triclinic InScGeSiO7 (space group #1) / TPSS (remark: doubtful: it includes the strain energy of another functional's geometry) / mixing enthalpy with respect to Cm In2GeSiO7 and Cm Sc2GeSiO7 1.808 meV/atom